crystal  space group  theory  largest coupling of a longitudinal thickness vibration [%]  largest longitudinal piezoelectric voltage coefficient [mV m/N]  largest harvesting figure e31,f²/ε [GPa]  largest coupling of a shear thickness vibration [%]
Zr$_{5}$YO$_{12}$  No. 1  r2SCAN, with HSE06's ε∞  1.2  33.2  12.3  7.1